First-principles data

With HISS, we obtain for a regular Hf atom (as a self-trapping site) near the interface of amorphous HfO2 on amorphous InGaZn4O7 (3.4 Å into the amorphous HfO2 from interface 2, at a site bonded to 6 O) (remark: one site in one model; shallow levels aren't counted) a stable charge state across the a-InGaZn4O7 band gap of 0.00 e.

Calculations on interstitial Zn near the interface of amorphous Al2O3 on amorphous InGaZn4O7 (0.7 Å into the amorphous Al2O3 from interface 1, bonded to 4 O at charge +2) with DFT (r2SCAN) (remark: one site in one model; shallow levels aren't counted; includes a wider rearrangement of the stack) yield a stable charge state across the a-InGaZn4O7 band gap of 2 e.